DFT results

We ran r2SCAN with HSE06 band edges on a titanium substitutional on tantalum (TiTa) in monoclinic SrLaMgTaO6 (Pc) and found that its number of singly occupied orbitals in the +1 charge state is 0.00, its number of singly occupied orbitals in the 0 charge state is 1, its number of singly occupied orbitals in the -1 charge state is 0.00 and its number of singly occupied orbitals in the -2 charge state is 1.
When the (0 0 1) orthorhombic Ag2CdSnTe2Se2 surface (Fmm2) (outermost layer a half layer of Ag, subsurface 2 Se and, on the other side, outermost layer a half layer of Ag, subsurface 2 Te) is calculated with r2SCAN+rVV10, the γ_avg is 0.33 J m⁻² and the average tensile surface stress (τ_11 + τ_22)/2 is 0.1 N/m.
We ran r²SCAN on orthorhombic Ba2CaWN4 (Fddd) and found that its E above hull is 12 meV atom⁻¹, its cohesive energy is 5.36 eV/atom, its density is 6.30 g/cc and its formation energy per atom including spin-orbit coupling is -1.194 eV/atom.
We ran r2SCAN with HSE06 band edges on a zinc-site vacancy (v_Zn) in α-Zn2V2O7 and found that its (+3/+2) CTL above the VBM is 0.21 eV, its (+3/+2) CTL below the CBM is 3.83 eV, its (+2/+1) CTL above the VBM is 0.36 eV and its (+2/+1) CTL below the CBM is 3.67 eV.